DFT results

r2SCAN-D4//ωB97X-D3(BJ) gives ion-pair production in the gas phase (e + MoOF$_{2}$ → MoOF⁺ + F⁻ + e) (remark: not checked against measurements) a thermochemical threshold E$_{th}$(0 K) of 10.94 eV. transition-state theory on r2SCAN+rVV10 gives the reaction O-H* + GeH4 → O-GeH3* + H2 on SiOCH, modeled as methylated amorphous SiO$_{2}$ with 2.8 Si-CH$_{3}$ and 1.4 OH per nm² (surface cell area 1.45 nm², p = 10 Pa) (remark: not checked against measurements; one patch of a glass that a learned potential made; the slab may have a lower form) a log10 A (s⁻¹) for desorption of the gaseous product at 250 °C of 12.2 and a lg(k$_{des}$/s⁻¹) for gaseous product desorption, T = 250 °C of 12.5. ωB97M(2)//PBE0-D3(BJ) predicts that the gas-phase reaction Mg(OiPr)2 → MgH(OiPr) + Me2CO (remark: not checked against measurements; the saddle lies below the separated products) has a single-step enthalpy barrier at 298 K of 118.4 kJ mol⁻¹. r²SCAN gives nitrogen-doped diamond (Fd-3m, 0.781% of C sites substituted, 1.4×10²¹ cm⁻³) (ordered neutral dopants, r2SCAN lattice parameters of the pristine host, site symmetry 3m, spin-orbit coupling neglected) (remark: not checked against measurements) a M$_{tot}$ per dopant of 1 Bohr magnetons, a local magnetic moment of N of 0.17 Bohr magnetons and a moment carried by the atoms neighbouring nitrogen of 0.41 Bohr magnetons. r²SCAN gives an O atom (bonded to 4 Zn; 3.56 Å from the defect) at an O vacancy (charge 0; the missing O was bonded to 2 In and 2 Zn; nearest metals Zn at 1.7 Å, In at 1.8 Å, In at 2.1 Å, Zn at 2.9 Å and Zn at 3.5 Å) in amorphous In-Zn oxide (In:Zn = 1:2) (remark: not checked against measurements; a learned potential made the glass; it may ionize in a larger cell; with the core hole its sign may differ) an initial-state ΔBE(O 1s) vs. the O mean in the defect-free film of 0.39 eV and an O 1s BE shift (initial state only, same atom, defective minus pristine) of 0.01 eV. ωB97M-V//ωB97X-D3(BJ) predicts that gaseous InCl2(dmp) (name: dichloro(3-dimethylaminopropyl)indium) has an indium 5s content of the orbital containing the added electron in the relaxed negative ion of 32 %, an indium 5p content of the orbital containing the added electron in the relaxed negative ion of 30 %, a chlorine 3p content of the orbital containing the added electron in the relaxed negative ion of 15 %, a carbon 2p content of the orbital containing the added electron in the relaxed negative ion of 10 %, an excess-electron orbital weight outside the occupied free-atom shells (relaxed anion) of 7 % and a root-mean-square (RMS) radius of the orbital occupied by the extra electron in the geometry-optimized anion of 2.2 Å. HSE06 gives a $\mathrm{Cu_{Hf}}$ center in monoclinic HfO$_{2}$ (charge 0, spin 1/2, about C1 symmetry, nucleus: Cu with 4 O at 1.81 to 1.89 Å, part of the defect, 3.06 Å from the atom with the most spin) (remark: transition-metal guests' couplings missed their lab check; a lower, rearranged state exists) a ⁶³Cu A-tensor eigenvalue with the smallest absolute value of -0.32 MHz, a ⁶³Cu hyperfine A-tensor eigenvalue with the second-largest absolute value of -7.13 MHz, a largest-magnitude principal value of the ⁶³Cu hyperfine tensor of -7.92 MHz and a ⁶³Cu Fermi contact term due to core polarisation of 0.31 MHz. a collision-limit estimate on ωB97M-V//PBE0-D3(BJ) gives the gas-phase reaction Bi(NEtMe)3 → Bi(NEtMe)2 + NEtMe (remark: not checked against measurements) a log10 k$_{∞}$ (s⁻¹), upper bound, 200 °C of 0.1, a log10 k$_{∞}$ (s⁻¹), upper bound, 300 °C of 3.7 and a log10 k$_{∞}$ (s⁻¹), upper bound, 400 °C of 6.2. transition-state theory on rev-vdW-DF2//r2SCAN+rVV10 gives the reaction Ru(dmbd)(CO)2* + H2 → RuH(CO)2(dmbd·H)* on amorphous Si3N4 with 4.3 NH2 and 4.3 NH per nm², carrying the product of Ru(dmbd)(CO)3 → Ru(dmbd)(CO)2* + CO (surface cell area 1.16 nm², p = 10 Pa) (remark: not checked against measurements; a higher saddle may lie on the way; its edge-sharing tetrahedra may be unusually reactive; one patch of a glass that a learned potential made; the slab has a lower form) a log10 of the rate constant from the adsorbed state in s⁻¹ at 250 °C of 1.3. PBE0-D3(BJ)//ωB97X-D3(BJ) predicts that an intermediate of the gas-phase reaction Hf(CH3O)(MeCp)2(CH3) + Si(NH2)4 → Hf(MeCp)2(CH3)(NH2) + Si(NH2)3(OCH3) (singlet, with both the old and the new bonds; second reactant: a molecular model of an amino group; surface modeled: silicon nitride) (remark: not checked against measurements) has a relative enthalpy ΔH at 298 K (isolated reactants taken as zero) of -10.0 kJ mol⁻¹. r2SCAN with spin–orbit coupling predicts that PdSb$_{2}$ in Pa$\bar{3}$, #205 (cell and coordinates from the r²SCAN meta-GGA) has a v$_{F}$ (Fermi-surface average) of 4.95 ×10⁵ m/s. r2SCAN+rVV10 predicts that aniline adsorbed on fluorinated monoclinic ZrO2(-111), with 18.0 F per nm² (coverage 0.75 per nm², intact) (remark: the surface is metastable, as it has a lower form; a bond of the surface opens) has a shortest bond from adsorbate N to surface Zr of 2.46 Å, a minimum H-bond length, adsorbate N-H···F (H···acceptor distance) of 2.02 Å, a maximum change in C–N bond length upon adsorption of 0.057 Å and a maximum change in N–H bond length upon adsorption of 0.013 Å. r2SCAN+rVV10//rev-vdW-DF2 gives the reaction Ta(N(CH3)2)4(NH)* → Ta(N(CH3)2)4* + NH* on N-terminated ε-TaN(10-11) (remark: this method puts whole depositions too far uphill) a reaction energy at infinite separation of the adsorbed species of -0.37 eV. transition-state theory with Eckart tunneling on PW6B95-D3(BJ)//ωB97X-D3(BJ) predicts that the gas-phase oxidative addition CoCp(CO) + NH3 → CoH(NH2)Cp(CO) (remark: the same calculation in ωB97M-V missed its lab check on rates; needs a change of spin, so may be far slower; may be far slower at low pressure) has a log₁₀ k$_{∞}$ at 100 °C (singlet PES, k$_{∞}$ in cm³ molec⁻¹ s⁻¹) of -30.2, a log₁₀ k$_{∞}$ at 200 °C (singlet PES, k$_{∞}$ in cm³ molec⁻¹ s⁻¹) of -26.8, a log₁₀ k$_{∞}$ at 300 °C (singlet PES, k$_{∞}$ in cm³ molec⁻¹ s⁻¹) of -24.6 and a log₁₀ k$_{∞}$ at 400 °C (singlet PES, k$_{∞}$ in cm³ molec⁻¹ s⁻¹) of -23.0. ωB97M-V/SMD//B3LYP-D4 with 12 explicit outer waters and a learned potential's vibrations gives the aqueous conversion of [Co(C2H3N4)(H2O)5]⁺ (octahedral, quartet, ligand bound by 1 ring N) to [Co(C2H4N4)(OH)(H2O)4]⁺ (octahedral, quartet, ligand bound by 1 ring N, protonated at ring N) (balanced by liquid water; ligand, in any protonation state: 3-amino-1,2,4-triazole) (remark: not checked against measurements; unsure by about 10 kJ/mol) a standard Gibbs free energy change at 25 °C of 9.0 kJ mol⁻¹. rev-vdW-DF2 predicts that BH$_{2}$OC(CH$_{3}$)(CHC(CH$_{3}$)(O))* on Mo(111) (remark: this method missed its lab check on binding energies) has a harmonic-oscillator adsorption free energy at 10 Pa, 200 °C of -1.71 eV, a harmonic-oscillator adsorption free energy at 10 Pa, 300 °C of -1.41 eV and a harmonic-oscillator adsorption free energy at 10 Pa, 400 °C of -1.11 eV. binary-encounter-Bethe (BEB) theory on Hartree-Fock orbitals with an ωB97M-V threshold predicts that gaseous SiMe(NH2)2 (name: diamido(methyl)silicon) (remark: not checked against measurements) has a total ionization cross section at an incident electron energy of 50 eV of 11.0 Å², a total ionization cross section at an incident electron energy of 70 eV of 11.5 Å², a total ionization cross section at an incident electron energy of 100 eV of 11.1 Å², a total ionization cross section at an incident electron energy of 200 eV of 8.69 Å², a total ionization cross section at an incident electron energy of 500 eV of 5.05 Å² and a total ionization cross section at an incident electron energy of 1000 eV of 3.05 Å². CCSD(T)//ωB97X-D3(BJ) gives the gas-phase ion-pair formation e⁻ + TiCl(NMe2) → TiCl⁺ + NMe2⁻ + e⁻ (remark: not checked against measurements) a thermochemical threshold E$_{th}$(0 K) of 10.32 eV. r²SCAN gives BaIn$_{2}$ in Imma, #74 (crystal structure from r²SCAN, cell edges a, b, c in order of increasing length) a Sharvin conductance per unit area through the (001) plane of 0.106 ×10¹⁵ S/m², a Sharvin conductance per unit area through the (100) plane of 0.148 ×10¹⁵ S/m², a Sharvin conductance per unit area through the (010) plane of 0.0947 ×10¹⁵ S/m², a Sharvin conductance per unit area through the (110) plane of 0.140 ×10¹⁵ S/m², a Sharvin conductance per unit area through the (101) plane of 0.143 ×10¹⁵ S/m² and a Sharvin conductance per unit area through the (011) plane of 0.106 ×10¹⁵ S/m². r2SCAN+rVV10 predicts that wurtzite-structure GaN containing 4.17 at.% zinc and 4.17 at.% zirconium relative to total cations (unstressed, disorder represented by a single Ga$_{44}$Zn$_{2}$Zr$_{2}$N$_{48}$ quasirandom cell) (remark: not checked against measurements) has an a-axis lattice constant of 3.198 Å and a lattice constant c of 5.189 Å. GGA-PBEsol predicts that a (111)-oriented SrTiO$_{3}$/SrZrO$_{3}$ perovskite superlattice (2 and 2 cation planes in turn, stress-free, space group Pc, pseudocubic axes a ≤ b ≤ c, single domain at 0 K and fixed strain) (remark: the same calculation in r2SCAN+rVV10 missed its lab check; omits the quantum motion that keeps real SrTiO3 non-polar) has a smallest eigenvalue of the static dielectric tensor of 89.8, a middle eigenvalue of the static dielectric tensor of 151 and a max. principal static k-value of 227. r2SCAN+rVV10 predicts that a single Cu adatom on the W(110) surface whose outermost layer is one-quarter Bi (remark: not checked against measurements; the adatom is metastable, as it's lower once it enters or rearranges the surface; probably depends on the cell's size; the added element's arrangement is assumed) has an activation energy for adatom exchange with a surface atom of 0.827 eV. HSE06 on r2SCAN+rVV10 geometries gives wurtzite-structure GaN with 8.33% of its cation sites occupied by In (film orientation (0001), +2% biaxial strain, Ga$_{44}$In$_{4}$N$_{48}$ simulation cell, one quasi-random structure) (remark: this method missed its lab check) a theoretical VBM–CBM gap (counting any defect levels) of 2.70 eV. a collision-limit estimate on ωB97M(2)//PBE0-D3(BJ) predicts that the gas-phase reaction AlMeCl2 → AlMeCl + Cl (remark: not checked against measurements) has a log10 k$_{∞}$ (s⁻¹), upper bound, 200 °C of -37.7, a log10 k$_{∞}$ (s⁻¹), upper bound, 300 °C of -28.2 and a log10 k$_{∞}$ (s⁻¹), upper bound, 400 °C of -21.5. RPBE//rev-vdW-DF2 predicts that AlCl4 adsorbed on Al-terminated θ-CuAl2(001) (remark: the same calculation in rev-vdW-DF2 missed its lab check; some starts fell apart, so it may be short-lived) has a formation energy referenced to solid Al and gas-phase HCl and H$_{2}$ of -5.17 eV. B2GP-PLYP-D3(BJ)//ωB97X-D3(BJ) gives the electron-attachment-induced cleavage of vapor-phase WOBr$_{3}$ into neutral WOBr$_{2}$ and the atomic bromine anion (remark: not checked against measurements; a ground state's spin is unsure) a thermochemical threshold E$_{th}$(0 K) of 0.14 eV. r2SCAN+rVV10//rev-vdW-DF2 gives the reaction cyclo[CH(SiH2)CHCHCHCH]* → cyclo[CH(SiH)CHCHCHCH]* + H* on Ni/Si-terminated NiSi(010) (axes b < a < c) (remark: not checked against measurements) a reaction energy at infinite separation of the adsorbed species of -0.34 eV. r²SCAN predicts that a Ga atom (bonded to 4 O; 3.83 Å from the defect) at an O vacancy holding one H (charge -1; as H on metal; the missing O was bonded to 4 In; nearest metals In at 1.9 Å, In at 2.4 Å, In at 2.7 Å, In at 2.9 Å and In at 3.5 Å) in amorphous multicomponent oxide with In, Ga and Zn cations in a mole ratio of 2:1:1 (remark: not checked against measurements; a learned potential made the glass; it may ionize in a larger cell; metals trap two of the electrons, and in HSE06 such forms are almost never as stable as charge +1; without the cell's charged background, about 0.2 eV higher per unit of positive charge; with the core hole its sign may differ) has an initial-state ΔBE(Ga 1s) vs. the Ga mean in the defect-free film of 0.36 eV and a Ga 1s BE shift (initial state only, same atom, defective minus pristine) of 0.02 eV. HSE06 gives a Si atom (bonded to 1 H at 1.47 Å and 3 N at 1.76 to 1.79 Å; 2.4 Å into the amorphous Si3N4 from the interface) in a stack of SiO$_{2}$ on the Si$_{3}$N$_{4}$ substrate in model 2 (remark: one small model of the interface) an IAO-derived net atomic charge q(Si) in the ground state of 1.25 e. HSE06 ΔSCF on r2SCAN+rVV10 geometries gives a C atom (in C4H10Ga; bonded to 2 H, C and Ga, and to Al of the surface) of reacted GaEt3 (split into C4H10Ga (on Al and O) and C2H5 (on Al)) on bare α-Al2O3(0001) (coverage 0.73 per nm²) (remark: not checked against measurements; other products may be lower) a core-level C 1s binding-energy shift (relative to C bonded to 2 H, C and Ga in gaseous GaEt3) of 0.07 eV. r2SCAN-D4//ωB97X-D3(BJ) gives the electron-induced cleavage of a free ZnH(SH) molecule into neutral ZnH, the SH⁺ fragment ion and 2 outgoing electrons (remark: not checked against measurements) a thermochemical threshold E$_{th}$(0 K) of 13.97 eV. r2SCAN+rVV10 gives the reaction Si(nPr)Cl3 → SiC3H7Cl2* + Cl* (Si(nPr)Cl3 = trichloro(propyl)silane) on clean (111) facet of Cu (surface cell area 0.88 nm²) a d$_{TS}$(Si–Cl) of the bond cleaved in the reaction of 2.19 Å and a lower bound for the imaginary normal-mode frequency of the first-order saddle point of 172 1/cm.